- antipolar orthorhombic (Pbca) ZrO2 with Sc on 6.25% of the cation sites and Cl on 3.12% of the anion sites, stress-free, one quasi-random Zr30Sc2O62Cl2 cell: r2SCAN+rVV10 (remark: not checked against measurements) total energy relative to the ferroelectric orthorhombic phase (Pca21) -17.1 meV per formula unit
- monoclinic ZrO2, (F_i + Ge_Zr) complex, defect charge 0, electron spin 1/2, point symmetry ~C1: PBEsol on HSE06 geometries (remark: a lower, rearranged state exists) summed spin population Σρ(F) 0.00 electrons, summed spin population Σρ(Ge) 0.00 electrons, summed spin population Σρ(O) 1.02 electrons, summed spin population Σρ(Zr) -0.02 electrons
- hydroxylated wurtzite ZnO(0001) (5.6 bridging OH/nm²), surface Zn atom (bonded to 3 O, and to N of the adsorbate; 1.1 Å below the adsorbate-free surface's top heavy atom) beside the adsorbed product of the step O-In(NMe2)2* + H2O → O-In(NMe2)(OH)* + HNMe2 (earlier: In(NMe2)3 monomer binds at O-H and loses NMe2 as HNMe2), θ = 0.92 nm⁻²: r2SCAN ΔSCF on r2SCAN+rVV10 geometries (remark: its lab check passed, but had no case like this; the slab has an unscreened polarization field; the product may have lower forms) core-hole screening contribution to the Zn 2p3/2 BE shift relative to the substrate signal -0.01 eV
- CH3CH(CH3)OH adsorbed on Ru(0001) precovered with 0.6 cymene per nm², 1.59 nm² cell, cymene: p-cymene: RPBE//rev-vdW-DF2 (remark: the same calculation in rev-vdW-DF2 missed its lab check on clean surfaces; the clean surface's cell may differ in width) ΔΔE_ads vs. clean surface (positive = weaker binding) 0.13 eV
- SiH2Cl2* → SiH2Cl* + Cl* on Si-terminated NbSi2(10-12) with 9.1 Cl nm⁻² preadsorbed, A = 1.53 nm²: RPBE//rev-vdW-DF2 (remark: the layer has a lower arrangement that the search missed; the surface itself rearranges; counts from the reactant's rearranged layer; the top may be too high, as its layer is in a higher form than the reactant's; the search may have missed a lower arrangement of the layer; may include a further rebuilding of the surface; any barrier to entering the layer is left out; only an estimate, as no saddle converged) E_TS − E(gas-phase reactant) 3.15 eV
- reaction Rh(C2H4)2(acac)* + O* → Rh(C2H4)2* + CH3C(O)2CHC(CH3)O* on Rh(211) precovered with 7.9 O per nm², 1.78 nm² cell, acac: acetylacetonate: r2SCAN+rVV10//rev-vdW-DF2 (remark: the same calculation in rev-vdW-DF2 missed its lab check on clean surfaces' barriers; the surface itself rearranges; the layer rearranges into a higher form than its reference, and a lower one may exist; the barrier may be too high, as the path starts above the reactants' lowest state; only an estimate, as no saddle converged; the slab's lower magnetic state isn't used) activation energy relative to the separately adsorbed reactants 2.67 eV
- CdSe:Br (wurtzite, P63mc) with Br_Se on 6.25% of the Se sublattice, 1.1×10²¹ cm⁻³, non-SOC calculation, ordered array of charge-neutral dopants, undoped r2SCAN+rVV10 cell parameters: HSE06 on r2SCAN geometries (remark: this method missed its lab check) theoretical energy gap change due to doping, between the band edges of host character -0.136 eV
- InP (space group F-43m), periodically ordered alloy containing 1 Al_In per 8 In lattice sites, neutral In7AlP8 supercell, space group F-43m, (111)[11-2] shear, all other stress components relaxed: RPBE true shear stress τ at γ = 21% 3.68 GPa, true shear stress τ at γ = 24.5% 4.00 GPa, true shear stress τ at γ = 28% 4.25 GPa, true shear stress τ at γ = 31.5% 4.43 GPa, true shear stress τ at γ = 35% 4.55 GPa, true shear stress τ at γ = 38.5% 4.56 GPa
- ordered Hf0.5Zr0.5O2 (space group Pc), (N_O + Al_Zr) complex, polar orthorhombic phase, Hf and Zr in alternate (001) planes, charge +1, spin 1/2, on the O site with 1 Hf and 2 Zr at a mean 2.11 Å, about C1 symmetry, nucleus: N with 1 O at 1.41 Å, 1 Al at 1.93 Å and 1 Hf at 2.34 Å, part of the defect and with the most spin: HSE PAW-sphere p spin population of the atom 0.549 electrons
- amorphous InGaZnO4, Ga atom (bonded to 4 O; 2.89 Å from the defect) at an O vacancy holding one H (charge -1; as H on metal; the missing O was bonded to 1 Ga and 3 Zn; nearest metals Zn at 1.6 Å, Zn at 1.8 Å, Ga at 1.9 Å, Zn at 2.0 Å and In at 3.4 Å): LAK on r2SCAN geometries (remark: such values missed their lab check; a learned potential made the glass; metals trap two of the electrons, and in HSE06 such forms are almost never as stable as charge +1) ⁷¹Ga quadrupole coupling constant (C_Q) 16.7 MHz
- amorphous Ga2O3 (a-Ga2O3), metal with a share of the trapped electrons at interstitial H (charge -1; with two electrons trapped on metals): HSE06 ΔSCF on r2SCAN geometries (remark: not checked against measurements; a learned potential made the glass; without the cell's charged background, about 0.2 eV higher per unit of positive charge; some sites may ionize in a larger cell; most sites include a lasting rearrangement of the glass) site-averaged Ga 2p CLS (60 Ga sites, site BE minus mean Ga BE in the defect-free film) -0.63 eV, minimum Ga 2p core-level binding-energy shift over 60 Ga sites (relative to the Ga mean in the defect-free film) -1.89 eV, Ga 2p core-level shift (CLS) from the mean Ga 2p BE of the defect-free film, maximum across the 60 sites that are Ga 0.24 eV, mean Ga 2p core-level binding-energy shift over the 45 sites bonded to 3 O (relative to the Ga mean in the defect-free film) -0.63 eV, mean Ga 2p core-level binding-energy shift over the 14 sites bonded to 4 O (relative to the Ga mean in the defect-free film) -0.66 eV
- a 4-atom Sn cluster on monolayer 1T-SnS2, unreacted with the surface: rev-vdW-DF2 (remark: the same calculation in r2SCAN+rVV10 missed its lab check) flat-lying to heaped or upright conversion energy 0.41 eV
- W (space group Pm-3n), vacancy-mediated lithium diffusion, substitutional on the W site, paired with V_W: r²SCAN (remark: not checked against measurements) energy barrier for migration parallel to [010] 2.64 eV, upper bound on the barrier to 3D long-range migration, E_m 2.68 eV, peak energy of the highest impurity–vacancy exchange step, measured from the most strongly bound impurity–vacancy pair 2.07 eV, solute–vacancy binding energy (positive = attractive) 0.19 eV
- the reaction Cu(hfac)(vtms)(g) + 2 Al(CH3)3(g) → CuAl(s) + Al(hfac)(CH3)2(g) + vtms(g) + 1/2 CH3CCH(g) + 5/2 CH4(g), hfac: hexafluoroacetylacetonate, vtms: vinyltrimethylsilane, SiC5H12: r2SCAN+rVV10//rev-vdW-DF2 (remark: this method missed its lab check, putting depositions too far uphill) ΔE_rxn (electronic) -2.77 eV, Δ_rG at 200 °C, p_i = 1 bar for every gas -3.67 eV, Δ_rG at 300 °C, p_i = 1 bar for every gas -3.86 eV, Δ_rG at 400 °C, p_i = 1 bar for every gas -4.04 eV
- wet chemical oxidation of the Si-Si bond in silicon (cluster model SiF3-SiH2SiH3) by aqueous HO2⁻, multistep oxidation in 1 M etchant with 3 extra explicit solvent waters: DLPNO-CCSD(T)/CBS//B3LYP-D4 plus ωB97M-V/SMD solvation (remark: this method missed its lab check) ΔG_RC relative to isolated reactants (T = 25 °C) 21.1 kJ mol⁻¹, Gibbs free energy of the first intermediate (adduct) relative to the separated reactants at 25 °C -59.0 kJ mol⁻¹, ΔG(isolated reactants → TS2) at 25 °C (Si-O formation and 3 H transfers in TS2) 16.7 kJ mol⁻¹, G_rel of intermediate 2 (adduct, 25 °C, reference: reactants at infinite separation) -25.3 kJ mol⁻¹, Gibbs free energy of TS3 (Si-O bond cleavage) relative to the separated reactants at 25 °C -28.0 kJ mol⁻¹, Gibbs free energy change for forming the third intermediate (adduct) from the isolated reactants at 25 °C -56.2 kJ mol⁻¹
- pristine tantalum (110) substrate, surface Ta atom (bonded to 10 Ta, and to F and Mo of the adsorbate; 0.1 Å above the adsorbate-free surface's top heavy atom; one of 2 alike) beside reacted MoF6 (split into F4Mo (on Ta) and 2 × F (on Ta)), θ = 0.81 nm⁻²: r2SCAN ΔSCF on r2SCAN+rVV10 geometries (remark: its lab check passed, but had no case like this; other products may be lower) E_B(Ta 4f7/2) (E_F = 0, calibrated to one experimental line) 22.14 eV, Ta 4f7/2 core-level shift with respect to the substrate line 0.57 eV, Ta 4f7/2 CLS in the initial-state approximation, relative to the substrate peak 0.55 eV, core-hole screening contribution to the Ta 4f7/2 BE shift relative to the substrate signal 0.02 eV